With r2SCAN+rVV10 with HSE06 band edges, we obtain for a P substitutional on Si in Cu₂HgSiTe₃S (Cm, monoclinic) a unpaired electrons (charge +1) of 0.00 and a unpaired electrons (charge 0) of 1.
With r2SCAN with HSE06 band edges, we obtain for a Mg substitutional on In in CrVO4-type InPO₄ (Cmcm, orthorhombic) (remark: further charges may be stable) a unpaired electrons (charge 0) of 1 and a unpaired electrons (charge -1) of 0.00.
Calculations on a Na substitutional on Sr in barite-type SrSO₄ with r2SCAN with HSE06 band edges yield a unpaired electrons (charge 0) of 1 and a unpaired electrons (charge -1) of 0.00.
Calculations on an interstitial H atom in Y₂MoO₃(SeO₃)₃ (P-1, triclinic) with r2SCAN with HSE06 band edges yield a unpaired electrons (charge +1) of 0.00, a unpaired electrons (charge 0) of 1 and a unpaired electrons (charge -1) of 0.00.
With r2SCAN+rVV10 with HSE06 band edges, we obtain for a N substitutional on S in ordered SrSe₀.₇₅S₀.₂₅ (P4/mmm, tetragonal) a unpaired electrons (charge +2) of 1, a unpaired electrons (charge +1) of 0.00, a unpaired electrons (charge 0) of 1 and a unpaired electrons (charge -1) of 0.00.
Calculations on a vacancy on the O sublattice in double perovskite Sr₂MgMoO₆ (I4/m, tetragonal) (Wyck. 8h, x/a = 0.22, y/b = 0.29, z/c = 0) with r2SCAN with HSE06 band edges (remark: further charges may be stable) yield a unpaired electrons (charge +2) of 0.00 and a unpaired electrons (charge +1) of 1.
Calculations on interstitial Se in Cd3SeS2 (Fdd2) with r2SCAN+rVV10 with HSE06 band edges yield a unpaired electrons (charge +2) of 0.00, a unpaired electrons (charge +1) of 1 and a unpaired electrons (charge 0) of 0.00.
With r2SCAN with HSE06 band edges, we obtain for N vacancy in Mg3MoN4 (Pmn21) (site 4b at 0.23 0.68 0.6) (remark: further charges may be stable) a unpaired electrons (charge +2) of 1, a unpaired electrons (charge +1) of 0.00, a unpaired electrons (charge 0) of 1 and a unpaired electrons (charge -1) of 2.